Simulation summary

Ca3Sn (space group P63/mmc), (10-11) surface, 8.2 Å film; r2SCAN meta-GGA; average nearest-neighbor distance: 3.300 Å; z_max − z_min of the slab's atomic positions: 8.475 Å; minimum interatomic distance: 3.173 Å
MgScRhPt (space group F-43m), neutral Sc on the Rh site (Sc_Rh), 32-atom supercell, referenced to the pure elements; r2SCAN meta-GGA; energy of formation: 1.65 eV
MnFe4PdNi4 (space group P4mm), Mo-on-Fe substitution (Mo_Fe) (site 1 of 4), x_Mo = 25%; r2SCAN meta-GGA; average DOS within approximately ±0.4 eV of the Fermi level: 0.695 states/eV per atom; DOS spin polarization near E_F: -42.56 %; net spin magnetic moment per cell: 15.83 μB; maximum local spin moment: 3.846 μB
lithium niobite (LiNbO2) (space group P63/mmc), Mg-on-Li substitution (Mg_Li), 1 of 8 replaced; r2SCAN meta-GGA; ΔE_sub: 1.54 eV
KGaH2 (space group Cmcm), (001) surface plane, film 9.0 angstroms in thickness; HISS; computed minimum direct band gap: 1.053 eV
Sr6Hg4SnGe3 (space group C2); r2SCAN meta-GGA (remark: doubtful: it includes the strain energy of another functional's geometry); E_form: -0.58 eV/atom
Pb3SnSe4 (space group I4/mmm), (100) surface plane, film 15.2 angstroms in thickness; HISS; electron affinity χ: 3.64 eV
Mg3Ir2Ag (space group P4/mmm); r2SCAN meta-GGA; lattice parameter along the a axis: 3.181 Å; unit-cell parameter c: 9.296 Å; mass density: 9.976 g/cm3; average nearest-neighbor distance: 2.689 Å; minimum interatomic distance: 2.644 Å
IrSbAs, (001) film, about 9 Å thick (on the ordered crystal's own axes), with Bi for the outermost As; DFT (PBEsol); average DOS within approximately ±0.2 eV of the Fermi level: 0.491 states/eV per atom
ZnCdHg2S3Se (space group Pm); HSE06 hybrid DFT; computed energy gap: 1.04 eV
Rh2In2Sn (space group P4/mbm), (100) surface, 10.6 Å film; HSE06 hybrid DFT; WF: 4.43 eV
beta-KP2BiSe6, neutral Se-site vacancy (V_Se) (site 6 of 6), 40-atom host supercell; HSE06 hybrid DFT; computed maximum bandgap in the neighbourhood of the Fermi energy: 1.937 eV; computed HOMO-LUMO energy gap ΔE_HL: 1.937 eV